First-principles data

formula & symmetry & system & theory & remark & result \\
\hline
Zr6Ta2Ir5Ag3Sn6Ge2 & I-43m & - & HSEsol & - & volume 20.3 Å³ per atom \\
MoSeS & P-3m1 & temperature: 300, mass of: Mo, mass: 183.8 & Boltzmann equation in r²SCAN+rVV10, with Mo's mass set to 183.8 & - & share of κ_lat due to interband phonon tunnelling at room temperature (r2SCAN, Boltzmann equation, mass substitution on one element) 0.09 %; four-phonon scattering fraction for heat-carrying modes at room temperature from the Boltzmann transport equation with r2SCAN and an altered atomic mass for one element 2.2 %; κ-weighted median phonon MFP at room temperature with mass substitution on one element (Boltzmann transport, r2SCAN meta-GGA) 150.9 nm; κL along a at room temperature (BTE, r2SCAN, one element's mass modified) 63.60 W/m-K; r2SCAN lattice thermal conductivity κ_lat in the b direction at room temperature from the Boltzmann transport equation with one element's mass altered 63.60 W/m-K; c-axis lattice thermal conductivity at room temperature from the Boltzmann transport equation in r2SCAN with the atomic mass of one element altered 1.01 W/m-K \\
BaCaMgWN4 & #14 & temperature: 300 & Boltzmann equation in r²SCAN & - & average κL at room temperature (BTE, r2SCAN) 2.83 W/m-K; smallest eigenvalue of the κL tensor at room temperature (r2SCAN-BTE) 1.79 W/m-K; highest-to-lowest directional ratio of lattice thermal conductivity κl at room temperature obtained by solving the BTE with r2SCAN force constants 2.11; mean relative phonon linewidth at room temperature (r2SCAN) 2.5 %; relative coherence contribution to the lattice thermal conductivity at room temperature (BTE, r2SCAN) 13.24 % \\
ZrPtGe & #216 & - & r2SCAN & - & ΔEf -1.12 eV atom⁻¹ \\
Li2TiS3 & #148 & - & r2SCAN & without LO-TO splitting & highest phonon wavenumber at q = 0 (without LO–TO splitting) 433 cm^-1 \\
ScInSe2 & #166 & temperature: 300, bands: hse06, carriers: electrons, doping: 19 & AMSET without the carriers' screening of phonons (r²SCAN's bands fitted to HSE06's, with spin-orbit coupling) & - & thermoelectric power from AMSET for 10¹⁹ electrons/cm³ at room temperature -315 uV/K; AMSET power factor at room temperature and optimal electron doping 8.6 μW/(cm K²); peak n-type thermoelectric power factor S²σ at room temperature along the most favorable axis, from AMSET 12.1 μW/(cm K²); n-type power factor anisotropy at room temperature (AMSET, best-axis peak over worst-axis value at the same doping) 4.5; peak dimensionless figure of merit for electron carriers at room temperature with an assumed phonon thermal conductivity κph 0.19 \\
Na2In2Bi2Sb5As & #6 & - & r²SCAN's bands fitted to HSE06's (with spin-orbit coupling) & - & band-gap energy of the bands employed, from HSE06 with spin-orbit coupling (SOC) 0.16 eV \\
FeAl(BO3)2 & R32 & - & r²SCAN+U & without scattering by spins & BTE-calculated LTC along the a axis at room temperature using r2SCAN+U 16.37 W/m-K; b-axis κL at room temperature from the phonon BTE with r2SCAN+U 16.37 W/m-K; c-axis lattice thermal conductivity at room temperature from the Boltzmann transport equation with r2SCAN+U 15.69 W/m-K; lattice thermal conductivity along the most conductive direction at room temperature (BTE, r2SCAN+U) 16.37 W/m-K; directionally averaged isotopically pure lattice thermal conductivity κ_lat at room temperature from the Boltzmann transport equation with r²SCAN+U 16.32 W/m-K \\
Cu2MgO4 & I41/amd & - & HSE06 & - & lattice thermal conductivity κa at room temperature (Boltzmann transport, HSE06 hybrid functional) 47.51 W/m-K; bb component of the lattice thermal conductivity tensor at room temperature (BTE with HSE06 force constants) 47.51 W/m-K; c-axis lattice thermal conductivity at room temperature from the Boltzmann transport equation with HSE06 6.53 W/m-K; Λ50 at room temperature (phonon BTE, HSE06) 59.3 nm; average isotopically pure lattice thermal conductivity at room temperature (BTE, HSE06) 34.65 W/m-K; relative contribution of four-phonon processes to the scattering of heat-carrying modes at room temperature, from the Boltzmann transport equation with HSE06 6.1 % \\
Li3Mn5Ni5Ge5 & #5 & - & phonons alone in PBEsol, with the spins held in order, at 300 K & - & phonon-limited electrical resistivity at room temperature 16.55 μΩ cm; phonon-limited electron MFP at room temperature 11.1 nm \\
GdFeNi2 & #166 & - & PBEsol & - & electrical resistivity due to phonon scattering at room temperature along the least resistive direction 47.12 μΩ cm; average transport spin polarization P (phonon scattering only) -79 %; absolute value of the average spin polarisation of the phonon-limited current 79 %; max. current spin polarization P_max over all directions (e–ph scattering only) 80 % \\
Sc5HfTi2N8 & #12 & - & r2SCAN & - & volume 10.9 Å³ per atom \\